When triclinic V2W2O11 [P-1] is calculated with r²SCAN+D4, the formation energy from the elements is -2.40 eV/atom. When tetragonal NbCoNi14Cu14H16 [P4] is calculated with r2SCAN meta-GGA, the formation energy from the elements is 0.01 eV/atom. When cubic LaMn3Fe4O12 [Im-3] is calculated with r²SCAN+U, the calculated minimum direct energy gap is 2.14 eV. We ran r2SCAN meta-GGA on orthorhombic Lu2Mg3O6 [Fddd] and found that its formation energy from the elements is -3.24 eV/atom. When a (10-11)-oriented rhombohedral MgNi7Ge4O16 surface [R-3m] is calculated with r2SCAN meta-GGA (remark: may be polar), the γ_surf is 1.85 J m-2. We ran r2SCAN meta-GGA on hexagonal V5N6 [P6_3/mcm] and found that its crystallographic density D_x is 5.76 g/cc, its energy above the convex hull of competing phases is 59 meV per atom, its E_coh per atom is 5.91 eV/atom and its total DOS at the Fermi energy is 0.25 per eV per atom. We ran r²SCAN+rVV10 on NaGaTe2 [Fdd2] (no spin) and found that its crystallographic density D_x is 4.62 g/cc and its E_coh per atom is 2.98 eV/atom. When Nd3AlBr3 [Pm-3m] is calculated with r²SCAN+rVV10, the cell volume per atom is 30.8 A^3/atom. We ran r2SCAN meta-GGA on trigonal Sc6Ti3C8 [P-31m] and found that its cell volume per atom is 12.6 A^3/atom. When ScMgNi4 [F-43m] is calculated with r2SCAN meta-GGA, the cell volume per atom is 13.0 A^3/atom. We ran r2SCAN meta-GGA on hexagonal Mo2Tc2C3 [P-6m2] and found that its formation energy from the elements is -0.11 eV/atom. We ran r²SCANh on monoclinic TlAgMg24Cd6O32 [Cm] and found that its net spin moment is 0.00 μ_B/atom. When a (001)-oriented tetragonal Ni2Pt3Au2 surface [I4/mmm] is calculated with r2SCAN meta-GGA, the work function Φ is 5.28 eV. We ran r²SCAN+rVV10 on KYTe2 [R-3m] and found that its net spin moment is 0.00 μ_B/atom. When monoclinic Mg3Si2B14 [Pm] is calculated with r²SCAN+rVV10, the modulus of rigidity is 96 GPa and the E-modulus is 235 GPa. When orthorhombic Al2SnO4 [Ama2] is calculated with r2SCAN meta-GGA, the formation energy from the elements is -2.70 eV/atom. We ran r2SCAN meta-GGA on a (110)-oriented orthorhombic Sr5Sn2P6 surface [Pbam] and found that its work function Φ is 3.59 eV. We ran r2SCAN meta-GGA on the (2-1-11) surface of Ti6ON2 [P-31m] and found that its work function Φ is 3.99 eV. When orthorhombic LiMg2Al9Sb8Te4 [I222] is calculated with derived from HSE06, and from the study of doping limits (r²SCAN+rVV10, against HSE06's band edges), the separation of the n-type and p-type Fermi-level pinning energies is 0.34 eV. We ran r²SCAN+rVV10 on tetragonal Ba8As2S5 [I4/mmm] and found that its cell volume per atom is 36.5 A^3/atom. We ran PBE0 on CaLuScO4 [Pnma] and found that its calculated minimum direct energy gap is 6.11 eV, its calculated band gap in the presence of spin-orbit coupling is 6.10 eV, its crystallographic density D_x is 6.20 g/cc and its energy above the convex hull of competing phases is 21 meV per atom. We ran r2SCAN meta-GGA on monoclinic Mg5CdO6 [C2/m] and found that its formation energy from the elements is -2.63 eV/atom. We ran HSE06 hybrid DFT on orthorhombic MgAlSbTe [Pca2_1] and found that its calculated E_gap is 2.47 eV. When monoclinic TaMo3Au2 [P2_1/m] is calculated with r2SCAN meta-GGA, the net spin moment is 0.00 μ_B/atom.